Simulation summary

Formula  Theory  Remark  Result
SiClF₃* → SiClF₂* + F* on Ni/Si-terminated NiSi(111)  rev-vdW-DF2  the saddle is mainly another motion than the bond's breaking  length of the breaking Si-F bond in the transition state 1.69 angstrom; ν_imag of the transition state (magnitude, slab frozen) 68 cm^-1; q_Bader(ads) at the TS -0.41 e; ZPE(TS) − ZPE(reactant state) -0.04 eV
SiF(CH₃)₃* → Si(CH₃)₃* + F* on W(110)  rev-vdW-DF2  -  length of the breaking Si-F bond in the transition state 1.78 angstrom; ν_imag of the transition state (magnitude, slab frozen) 131 cm^-1; q_Bader(ads) at the TS -0.32 e; ZPE(TS) − ZPE(reactant state) -0.05 eV
SiF(CH₃)₃* → Si(CH₃)₃* + F* on Mo(110)  rev-vdW-DF2  -  length of the breaking Si-F bond in the transition state 1.76 angstrom; ν_imag of the transition state (magnitude, slab frozen) 126 cm^-1; q_Bader(ads) at the TS -0.38 e; ZPE(TS) − ZPE(reactant state) -0.06 eV
SiF₂CH₃* ⟶ SiFCH₃* + F* at the Si-terminated (011) facet of RhSi (MnP structure type, lattice constants b < a < c)  rev-vdW-DF2  the saddle has no imaginary mode on a rigid slab  length of the breaking Si-F bond in the transition state 1.88 angstrom; q_Bader(ads) at the TS -0.14 e; ZPE(TS) − ZPE(reactant state) 0.00 eV
F transfer from adsorbed SiH₂F₂ to the Mo/Si-terminated tetragonal MoSi₂(110) surface to give SiH₂F* and F*  rev-vdW-DF2  it probably has a faster way to split  length of the breaking Si-F bond in the transition state 2.33 angstrom; ν_imag of the transition state (magnitude, slab frozen) 168 cm^-1; q_Bader(ads) at the TS -0.73 e; ZPE(TS) − ZPE(reactant state) 0.02 eV
the reaction SiF3I* → SiF2I* + F* on Si/Ti-terminated C54-TiSi2(131) (axes a < b < c)  rev-vdW-DF2  DFT didn't follow the whole path  length of the breaking Si-F bond in the transition state 1.67 angstrom; ν_imag of the transition state (magnitude, slab frozen) 141 cm^-1; q_Bader(ads) at the TS -0.29 e; ZPE(TS) − ZPE(reactant state) -0.02 eV
SiClF₃* → SiClF₂* + F* on the Si-terminated TaSi₂(101̄2) surface  rev-vdW-DF2  the saddle is mainly another motion than the bond's breaking  length of the breaking Si-F bond in the transition state 1.74 angstrom; ν_imag of the transition state (magnitude, slab frozen) 47 cm^-1; q_Bader(ads) at the TS -0.47 e; ZPE(TS) − ZPE(reactant state) -0.04 eV
the reaction SiF2CH3* → SiFCH3* + F* on Si-terminated PtSi(011) (axes b < a < c)  rev-vdW-DF2  -  length of the breaking Si-F bond in the transition state 2.27 angstrom; ν_imag of the transition state (magnitude, slab frozen) 73 cm^-1; q_Bader(ads) at the TS -0.15 e; ZPE(TS) − ZPE(reactant state) -0.03 eV
SiF₄* → SiF₃* + F* on Ir(211)  rev-vdW-DF2  -  length of the breaking Si-F bond in the transition state 1.73 angstrom; ν_imag of the transition state (magnitude, slab frozen) 95 cm^-1; q_Bader(ads) at the TS -0.25 e; ZPE(TS) − ZPE(reactant state) -0.04 eV
SiF₃* → SiF₂* + F* on the Si-terminated NiSi₂(111) surface  rev-vdW-DF2  -  length of the breaking Si-F bond in the transition state 1.84 angstrom; ν_imag of the transition state (magnitude, slab frozen) 66 cm^-1; q_Bader(ads) at the TS -0.39 e; ZPE(TS) − ZPE(reactant state) -0.03 eV
the reaction SiF2* → SiF* + F* on Si-terminated Mo5Si3(110)  rev-vdW-DF2  -  length of the breaking Si-F bond in the transition state 2.67 angstrom; ν_imag of the transition state (magnitude, slab frozen) 35 cm^-1; q_Bader(ads) at the TS -0.83 e; ZPE(TS) − ZPE(reactant state) -0.02 eV
the reaction SiF3CH3* → SiF2CH3* + F* on Ru/Si-terminated CsCl-type RuSi(110)  rev-vdW-DF2  -  length of the breaking Si-F bond in the transition state 2.03 angstrom; ν_imag of the transition state (magnitude, slab frozen) 77 cm^-1; q_Bader(ads) at the TS -0.51 e; ZPE(TS) − ZPE(reactant state) -0.05 eV
the reaction SiF2N(CH3)2* → SiFN(CH3)2* + F* on Si-terminated tetragonal WSi2(112)  rev-vdW-DF2  -  length of the breaking Si-F bond in the transition state 1.95 angstrom; ν_imag of the transition state (magnitude, slab frozen) 167 cm^-1; q_Bader(ads) at the TS -0.65 e; ZPE(TS) − ZPE(reactant state) -0.05 eV
SiF(CH₃)₂* → Si(CH₃)₂* + F* on Ru(0001)  rev-vdW-DF2  -  length of the breaking Si-F bond in the transition state 2.47 angstrom; ν_imag of the transition state (magnitude, slab frozen) 163 cm^-1; q_Bader(ads) at the TS -0.14 e; ZPE(TS) − ZPE(reactant state) -0.04 eV